With RPBE on r2SCAN geometries, we obtain for V on Ni's site in amorphous Ni50Ta50 (mean over sites) (remark: not checked against measurements; a learned potential made the glass; only 1 site gave a value; sites were chosen for an easy hop of the host's atom) a migration energy for exchange with a neighbouring Ni vacancy of 2.00 eV.
With r²SCAN, we obtain for B on Ni's site in amorphous Ni60Nb40 (mean over sites) (remark: not checked against measurements; a learned potential made the glass; only 2 sites gave a value; sites were chosen for an easy hop of the host's atom) a migration energy for exchange with a neighbouring Ni vacancy of 0.49 eV.
Calculations on B substituting for Ni in amorphous Ni₅₅W₄₅ (arithmetic mean over sites) with PBEsol on r2SCAN geometries (remark: not checked against measurements; a learned potential made the glass; only 2 sites gave a value; sites were chosen for an easy hop of the host's atom) yield a migration energy for exchange with a neighbouring Ni vacancy of 0.73 eV.